When the neutral H vacancy (V$_\text{H}$) in rock-salt KH (32-atom supercell) is calculated with DFT (r2SCAN), the total spin magnetic moment of the cell is 1 μ_B and the maximum atom-resolved spin moment is 0.014 μ_B.